{"formula": "Rh2Si", "sg": "No. 62", "case": "(111)-oriented surface, outer planes as cut: Rh/Rh/Rh/Rh at depths of 0.0/0.1/0.3/0.5 Å, axes: 5.5 × 3.9 × 7.4 Å", "xc": "rev-vdW-DF2", "remark": "not checked against measurements", "surface energy σ (at mid-range chemical potentials) [J/m^2]": 2.49, "surface energy σ (Si-poor limit) [J/m^2]": 2.42, "surface energy σ (Si-rich limit) [J/m^2]": 2.56}
{"formula": "Mo thermal ALD on Mo(110) with a Mo(toluene)2–CH3CH(CH3)OH pulse sequence", "case": "doses: 10 Pa for 2 s then 100 Pa for 10 s, with 5 s purges", "xc": "a mean-field microkinetic model on rev-vdW-DF2 (worse than guessing on published processes)", "remark": "this model missed its lab check; the model has no sink for the precursor's carbon, so any that stays limits growth; no growth of Mo, with solid MoC favoured; that may be false, as this functional puts deposition too far uphill", "net areal density of Mo atoms added per cycle at 200 °C [atoms/nm²]": 0.00, "net areal density of Mo atoms added per cycle at 300 °C [atoms/nm²]": 0.00}
{"formula": "cyclo[CH(CH3)CH2CH2CH2CH2] adsorbed on Ir(211)", "xc": "optB88-vdW//rev-vdW-DF2", "remark": "the same calculation in rev-vdW-DF2 missed its lab check on binding energies", "harmonic Gibbs free energy of adsorption at 10 Pa and 200 °C [eV]": 0.23, "harmonic Gibbs free energy of adsorption at 10 Pa and 300 °C [eV]": 0.49, "harmonic Gibbs free energy of adsorption at 10 Pa and 400 °C [eV]": 0.74}
{"formula": "α-quartz SiO2(0001) with 9.7 geminal silanols per nm²", "case": "C atom (in C12H33HfN4; bonded to 3 H and N; 2.3 Å above the adsorbate-free surface's top heavy atom; one of 2 alike) of reacted Hf(NEtMe)4 (turned into C12H33HfN4 (with H from the slab, on O)), coverage 0.70 per nm²", "xc": "r²SCAN+rVV10", "remark": "other products may be lower", "shortest C-H bond distance [Å]": 1.09, "longest C–H bond length [Å]": 1.10, "bonded C–N distance [Å]": 1.45}
{"formula": "Cu(100) surface carrying 1.0 adsorbed oxygen atoms per nm², with no termination before adsorption", "case": "removal of one surface atom as CuO(g), 1.01 nm² surface cell", "xc": "r²SCAN+rVV10", "remark": "not checked against measurements; an upper bound", "energy cost of removal at the easiest site found, with any ligands abstracted from the surface [eV]": 6.52}
{"formula": "pair of neutral Re atoms in vacuum", "case": "for the lowest-energy unrestricted determinant found", "xc": "scalar-relativistic Hartree-Fock", "remark": "unlike r2SCAN's", "2M_S at R = 0.45 Å": 0.00, "2M_S at R = 0.9 Å": 4, "2M_S at R = 1 Å": 4, "2M_S at R = 1.1 Å": 4, "2M_S at R = 1.2 Å": 4, "2M_S at R = 1.3 Å": 2}
{"formula": "amorphous mixed oxide of indium, gallium and zinc in the atomic proportions 3:1:2", "case": "In atom (neighbours O at 2.07, 2.08 and 2.12 Å; H at 1.76 Å; nearest metal Ga at 3.28 Å; 1.76 Å from the defect) at an O vacancy holding two H (charge +2; as one H on metal and a hydroxyl; the missing O was bonded to 2 In and 1 Ga; nearest metals In at 2.1 Å, In at 2.4 Å, Ga at 2.4 Å, Ga at 3.2 Å and Zn at 3.5 Å)", "xc": "r²SCAN ΔSCF", "remark": "not checked against measurements; a learned potential made the glass; without the cell's charged background, about 0.2 eV higher per unit of positive charge", "ΔBE(In 3d) relative to the In mean in the defect-free film [eV]": 0.46}
{"formula": "N_O in amorphous Ga-Zn oxide (Ga:Zn = 1:1)", "case": "parent site O, CN = 4: Ga (1.89 Å), Zn (1.94, 1.97, 2.05 Å)", "xc": "r2SCAN", "remark": "a learned potential made the glass; not checked against measurements, and a related check on crystals missed; one site in one model", "ΔE for filling V_O with ½N2 (q = 0 → -1, EF = E_CBM, negative if favorable) [eV]": -0.49, "ΔE for filling V_O with ½N2 (q = +2 → -1, EF = E_CBM, negative if favorable) [eV]": -1.75}
{"formula": "amorphous phosphosilicate with a 1:8 phosphorus-to-silicon atom ratio (represented by Si32P4O74)", "case": "reaction Si-O + HBr → Si-Br + H-O of one molecule with one Si-O bond, site selected as typical, Si–O distance 1.62 Å, first shell of 4 O for the attacked Si and 2 Si for the leaving O, Si–O–Si = 148°", "xc": "PBE0-D3(BJ) on r²SCAN+rVV10 geometries", "remark": "not checked against measurements; the glass is a bond-switching model", "pre-reactive complex energy relative to the separated reactants (free molecule and empty glass) [eV]": 0.95}
{"formula": "clean (010) face of orthorhombic NiSi (Pnma, shortest axis b)", "case": "C atom (in C2H5; bonded to 2 H and C, and to Si of the surface; one of 2 alike) of reacted GaEt3 (split into C2H5Ga (on Ni) and 2 × C2H5 (on Si)), θ = 0.89 nm⁻²", "xc": "RPBE ΔSCF on r²SCAN+rVV10 geometries", "remark": "not checked against measurements; the thin slab distorts; the surface is metastable, as it has a lower form; other products may be lower", "core-level C 1s binding-energy shift (relative to C bonded to 2 H, C and Ga in gaseous GaEt3, after adding the adsorbate-free surface's work function) [eV]": -1.13}
{"formula": "amorphous InGaZnO4 of low density (5.53 g/cm³)", "case": "Zn atom (bonded to 4 O; to 3 O without the defect; 2.27 Å from the defect) at interstitial H (charge -1; as a hydroxyl; nearest metals Zn at 2.3 Å, Zn at 2.4 Å, Ga at 3.0 Å, In at 3.0 Å and Zn at 3.0 Å)", "xc": "r2SCAN", "remark": "such values missed their lab check; a learned potential made the glass; metals trap two of the electrons, and in HSE06 such forms are almost never as stable as charge +1; includes a lasting rearrangement of the glass", "zinc-67 quadrupolar coupling C_Q [MHz]": -13.0, "electric field gradient asymmetry parameter": 0.64}
{"formula": "diamond cubic silicon", "sg": "No. 227", "case": "Zn substitutional paired with a B substitutional, charge 0, spin 1/2, about Cs symmetry, nucleus: Si with 4 Si at 2.36 to 2.37 Å, 3.81 Å from the atom with the most spin, mean of 2 alike, the higher in isotropic coupling's size of 2 such", "xc": "r²SCAN on HSE06 geometries", "remark": "the ground state is unsure; probably depends on the cell's size", "Voronoi atomic spin population ρ [electrons]": 0.027}